Simulation summary

CdF8Hg2 in P-1, No. 2 by r2SCAN+rVV10 => modulus of the Hg atomic spin moment with SO coupling 0.31 μ_B, modulus of the F atomic spin moment with SO coupling 0.14 μ_B
CuLi3Np2Se6 in C2/m, No. 12 by r²SCAN => occupied Se 4p band centre relative to the VBM -2.57 eV